Simulation summary

Task: estimate the RPBE result for an isolated sheet of GeSb₂Se₂Te₂ (+1.5% equibiaxial in-plane strain) (remark: doubtful).
Answer: ionization energy 5.71 eV